{"formula": "initially clean Si(100)-p(2×2) buckled-dimer surface with F at a coverage of 13.5 × 10¹⁴ cm⁻²", "case": "one impact of a neutral 25 eV Ar atom, incident along the normal, on a line that passes 0.72 Å from F 1.0 Å above the top and 1.81 Å from Si 0.2 Å below the top, slab at 0 K", "xc": "RPBE on r²SCAN geometries", "remark": "not checked against measurements; one trajectory, not a mean", "permanent energy change of the relaxed substrate and any sputtered or scattered species at rest, referenced to the unbombarded substrate and free projectile [eV]": 2.88}